DFT results

HSE gives Au at an interstitial site (Au_{i}) in monoclinic hafnium oxide (lowest-energy structure on the migration pathway) (remark: a rival form or path lies close; not checked against measurements) a lowest principal value of the elastic dipole (positive if it expands the crystal) (charge +3, Fermi level at the valence band top) of 12.1 eV, a middle principal value of the elastic dipole (positive if it expands the crystal) (charge +3, Fermi level at the valence band top) of 21.9 eV and a highest principal value of the elastic dipole (positive if it expands the crystal) (charge +3, Fermi level at the valence band top) of 24.0 eV.

HSE gives an O interstitial (O_{i}) in alpha-alumina (ground-state configuration in each charge state) (remark: the supercell may bias an open shell's anisotropy; not checked against measurements) a lowest principal value of the elastic dipole (positive if it expands the crystal) (charge +1, Fermi level at the valence band top) of 9.0 eV, a middle principal value of the elastic dipole (positive if it expands the crystal) (charge +1, Fermi level at the valence band top) of 11.8 eV and a highest principal value of the elastic dipole (positive if it expands the crystal) (charge +1, Fermi level at the valence band top) of 27.0 eV.

GGA-PBEsol gives B at an interstitial site (B_{i}) in cubic diamond (carbon) (lowest-energy structure on the migration pathway) (remark: a rival form or path lies close; the same calculation in r2SCAN missed its lab check) a lowest principal value of the elastic dipole (positive if it expands the crystal) (charge +1, Fermi level at the valence band top) of 14.3 eV, a middle principal value of the elastic dipole (positive if it expands the crystal) (charge +1, Fermi level at the valence band top) of 23.7 eV and a highest principal value of the elastic dipole (positive if it expands the crystal) (charge +1, Fermi level at the valence band top) of 55.5 eV.

HSE gives a substitutional N impurity at the P site paired with a vacancy on the In sublattice (NP–VIn) in zinc-blende indium phosphide (F-43m) (ground-state configuration in each charge state) a lowest principal value of the elastic dipole (positive if it expands the crystal) (charge -2, Fermi level at the valence band top) of -16.1 eV, a middle principal value of the elastic dipole (positive if it expands the crystal) (charge -2, Fermi level at the valence band top) of -13.0 eV and a highest principal value of the elastic dipole (positive if it expands the crystal) (charge -2, Fermi level at the valence band top) of -6.7 eV.

HSE predicts that Zn at an interstitial site (Zn_{i}) in β-gallium oxide (lowest-energy structure on the migration pathway) (remark: a rival form or path lies close; not checked against measurements) has a lowest principal value of the elastic dipole (positive if it expands the crystal) (charge +2, Fermi level at the valence band top) of 10.4 eV, a middle principal value of the elastic dipole (positive if it expands the crystal) (charge +2, Fermi level at the valence band top) of 17.3 eV and a highest principal value of the elastic dipole (positive if it expands the crystal) (charge +2, Fermi level at the valence band top) of 22.7 eV.

HSE predicts that As on Si's site next to C on Si's site in diamond cubic Si (Fd-3m) (in its lowest form at each charge) (remark: the pair may not be bound) has a lowest principal value of the elastic dipole (positive if it expands the crystal) (charge 0) of -15.1 eV, a middle principal value of the elastic dipole (positive if it expands the crystal) (charge 0) of -15.1 eV and a highest principal value of the elastic dipole (positive if it expands the crystal) (charge 0) of 0.5 eV.

DD-r2SCAN predicts that N at an interstitial site (N_{i}) in m-zirconia (ground-state configuration in each charge state) (remark: not checked against measurements) has a lowest principal value of the elastic dipole (positive if it expands the crystal) (charge +1, Fermi level at the valence band top) of -1.8 eV, a middle principal value of the elastic dipole (positive if it expands the crystal) (charge +1, Fermi level at the valence band top) of 5.4 eV and a highest principal value of the elastic dipole (positive if it expands the crystal) (charge +1, Fermi level at the valence band top) of 9.6 eV.

HSE gives a substitutional As impurity at the N site paired with a substitutional As impurity at the N site (AsN–AsN) in wurtzite gallium nitride (ground-state configuration in each charge state) (remark: not checked against measurements) a lowest principal value of the elastic dipole (positive if it expands the crystal) (charge +1, Fermi level at the valence band top) of 32.5 eV, a middle principal value of the elastic dipole (positive if it expands the crystal) (charge +1, Fermi level at the valence band top) of 45.7 eV and a highest principal value of the elastic dipole (positive if it expands the crystal) (charge +1, Fermi level at the valence band top) of 46.3 eV.

DD-r2SCAN gives a substitutional F impurity at the O site paired with H at an interstitial site (F_{O}–H_{i}) in HfZrO4 (HZO) (Pc) (ordered alloy, ground-state structure in each charge state) (remark: the pair may not be bound; not checked against measurements) a lowest principal value of the elastic dipole (positive if it expands the crystal) (charge +2, Fermi level at the valence band top) of -2.2 eV, a middle principal value of the elastic dipole (positive if it expands the crystal) (charge +2, Fermi level at the valence band top) of 4.8 eV and a highest principal value of the elastic dipole (positive if it expands the crystal) (charge +2, Fermi level at the valence band top) of 7.6 eV.

HSE gives F on C's site next to P on Si's site in 4H-SiC (P63mc) (in its lowest form at each charge) (remark: not checked against measurements) a lowest principal value of the elastic dipole (positive if it expands the crystal) (charge +2, Fermi level at the valence band top) of -4.1 eV, a middle principal value of the elastic dipole (positive if it expands the crystal) (charge +2, Fermi level at the valence band top) of 4.5 eV and a highest principal value of the elastic dipole (positive if it expands the crystal) (charge +2, Fermi level at the valence band top) of 16.4 eV.

GGA-PBEsol gives a substitutional Al impurity at the Ga site paired with a vacancy on the Ga sublattice (AlGa–VGa) in cubic gallium arsenide (lowest-energy structure on the migration pathway) (remark: a rival form or path lies close; the same calculation in r2SCAN missed its lab check) a lowest principal value of the elastic dipole (positive if it expands the crystal) (charge -3, Fermi level at the valence band top) of -8.1 eV, a middle principal value of the elastic dipole (positive if it expands the crystal) (charge -3, Fermi level at the valence band top) of -7.9 eV and a highest principal value of the elastic dipole (positive if it expands the crystal) (charge -3, Fermi level at the valence band top) of -7.8 eV.

DD-r2SCAN gives a vacancy on the O sublattice (VO) in cubic yttrium oxide (Ia-3) (ground-state configuration in each charge state) (remark: not checked against measurements) a lowest principal value of the elastic dipole (positive if it expands the crystal) (charge 0) of 0.6 eV, a middle principal value of the elastic dipole (positive if it expands the crystal) (charge 0) of 1.6 eV and a highest principal value of the elastic dipole (positive if it expands the crystal) (charge 0) of 2.1 eV.

HSE gives Mg on Al's site next to interstitial H in wurtzite AlN (P63mc) (in its lowest form at each charge) (remark: the pair may not be bound; not checked against measurements) a lowest principal value of the elastic dipole (positive if it expands the crystal) (charge -2, Fermi level at the valence band top) of 1.8 eV, a middle principal value of the elastic dipole (positive if it expands the crystal) (charge -2, Fermi level at the valence band top) of 18.5 eV and a highest principal value of the elastic dipole (positive if it expands the crystal) (charge -2, Fermi level at the valence band top) of 19.2 eV.

HSE predicts that C at an interstitial site (C_{i}) in β-silicon nitride (ground-state configuration in each charge state) (remark: the supercell may bias an open shell's anisotropy; not checked against measurements) has a lowest principal value of the elastic dipole (positive if it expands the crystal) (charge 0) of 3.6 eV, a middle principal value of the elastic dipole (positive if it expands the crystal) (charge 0) of 8.4 eV and a highest principal value of the elastic dipole (positive if it expands the crystal) (charge 0) of 12.3 eV.

DD-r2SCAN predicts that a substitutional Al impurity at the Si site (AlSi) in low quartz (silica) (ground-state configuration in each charge state) (remark: the supercell may bias an open shell's anisotropy; not checked against measurements) has a lowest principal value of the elastic dipole (positive if it expands the crystal) (charge 0) of 0.6 eV, a middle principal value of the elastic dipole (positive if it expands the crystal) (charge 0) of 1.6 eV and a highest principal value of the elastic dipole (positive if it expands the crystal) (charge 0) of 3.9 eV.

r²SCAN gives O at an interstitial site paired with O at an interstitial site (O_{i}–O_{i}) in diamond-cubic germanium (ground-state configuration in each charge state) a lowest principal value of the elastic dipole (positive if it expands the crystal) (charge 0) of 5.3 eV, a middle principal value of the elastic dipole (positive if it expands the crystal) (charge 0) of 9.8 eV and a highest principal value of the elastic dipole (positive if it expands the crystal) (charge 0) of 14.7 eV.

GGA-PBEsol predicts that a Ru-vacancy complex (RuCo–VCo) in hcp cobalt (lowest-energy structure on the migration pathway) (remark: a rival form or path lies close; the same calculation in RPBE missed its lab check) has a lowest principal value of the elastic dipole (positive if it expands the crystal) of -2.1 eV, a middle principal value of the elastic dipole (positive if it expands the crystal) of -1.5 eV and a highest principal value of the elastic dipole (positive if it expands the crystal) of 0.8 eV.

HSE gives a substitutional S impurity at the O site (SO) in bixbyite indium oxide (ground-state configuration in each charge state) (remark: not checked against measurements) a lowest principal value of the elastic dipole (positive if it expands the crystal) (charge +2, Fermi level at the valence band top) of 10.2 eV, a middle principal value of the elastic dipole (positive if it expands the crystal) (charge +2, Fermi level at the valence band top) of 15.0 eV and a highest principal value of the elastic dipole (positive if it expands the crystal) (charge +2, Fermi level at the valence band top) of 24.1 eV.

GGA-PBEsol predicts that Ca at an interstitial site (Ca_{i}) in InGaZnO4 (IGZO) (P2/m) (ordered cation arrangement, most stable configuration along its hopping path) (remark: a rival form or path lies close; not checked against measurements) has a lowest principal value of the elastic dipole (positive if it expands the crystal) (charge +2, Fermi level at the valence band top) of 15.5 eV, a middle principal value of the elastic dipole (positive if it expands the crystal) (charge +2, Fermi level at the valence band top) of 25.1 eV and a highest principal value of the elastic dipole (positive if it expands the crystal) (charge +2, Fermi level at the valence band top) of 40.7 eV.

DD-r2SCAN predicts that interstitial H in zinc-blende CdTe (F-43m) (in its lowest form at each charge) (remark: not checked against measurements) has a lowest principal value of the elastic dipole (positive if it expands the crystal) (charge +1, Fermi level at the valence band top) of 5.3 eV, a middle principal value of the elastic dipole (positive if it expands the crystal) (charge +1, Fermi level at the valence band top) of 5.3 eV and a highest principal value of the elastic dipole (positive if it expands the crystal) (charge +1, Fermi level at the valence band top) of 6.2 eV.

RPBE gives a substitutional S impurity at the N site (SN) in θ-tantalum nitride (remark: not checked against measurements) a lowest principal value of the elastic dipole (positive if it expands the crystal) of 18.0 eV, a middle principal value of the elastic dipole (positive if it expands the crystal) of 18.0 eV and a highest principal value of the elastic dipole (positive if it expands the crystal) of 19.6 eV.

DD-r2SCAN predicts that a substitutional N impurity at the O site paired with a vacancy on the Mg sublattice (NO–VMg) in rock-salt magnesium oxide (ground-state configuration in each charge state) (remark: the supercell may bias an open shell's anisotropy; not checked against measurements) has a lowest principal value of the elastic dipole (positive if it expands the crystal) (charge -1, Fermi level at the valence band top) of 3.0 eV, a middle principal value of the elastic dipole (positive if it expands the crystal) (charge -1, Fermi level at the valence band top) of 3.5 eV and a highest principal value of the elastic dipole (positive if it expands the crystal) (charge -1, Fermi level at the valence band top) of 10.7 eV.

HSE gives Na at an interstitial site (Na_{i}) in CuAu-I ordered As2GaIn (alloy with ordered site occupancies, in the most stable geometry found along its diffusion pathway) (remark: a rival form or path lies close; not checked against measurements) a lowest principal value of the elastic dipole (positive if it expands the crystal) (charge +1, Fermi level at the valence band top) of 4.4 eV, a middle principal value of the elastic dipole (positive if it expands the crystal) (charge +1, Fermi level at the valence band top) of 7.9 eV and a highest principal value of the elastic dipole (positive if it expands the crystal) (charge +1, Fermi level at the valence band top) of 7.9 eV.

RPBE predicts that N at an interstitial site (N_{i}) in rock-salt titanium carbide (Fm-3m) (lowest-energy structure on the migration pathway) (remark: a rival form or path lies close; not checked against measurements) has a lowest principal value of the elastic dipole (positive if it expands the crystal) of 4.1 eV, a middle principal value of the elastic dipole (positive if it expands the crystal) of 4.1 eV and a highest principal value of the elastic dipole (positive if it expands the crystal) of 23.3 eV.

DD-r2SCAN predicts that a substitutional F impurity at the O site (FO) in wurtzite beryllium oxide (P63mc) (ground-state configuration in each charge state) (remark: not checked against measurements) has a lowest principal value of the elastic dipole (positive if it expands the crystal) (charge -1, Fermi level at the valence band top) of 8.8 eV, a middle principal value of the elastic dipole (positive if it expands the crystal) (charge -1, Fermi level at the valence band top) of 9.7 eV and a highest principal value of the elastic dipole (positive if it expands the crystal) (charge -1, Fermi level at the valence band top) of 21.2 eV.

DD-r2SCAN gives an O interstitial paired with an O interstitial (O_{i}–O_{i}) in hexagonal lanthanum oxide (ground-state configuration in each charge state) (remark: not checked against measurements) a lowest principal value of the elastic dipole (positive if it expands the crystal) (charge -4, Fermi level at the valence band top) of 19.7 eV, a middle principal value of the elastic dipole (positive if it expands the crystal) (charge -4, Fermi level at the valence band top) of 23.7 eV and a highest principal value of the elastic dipole (positive if it expands the crystal) (charge -4, Fermi level at the valence band top) of 33.6 eV.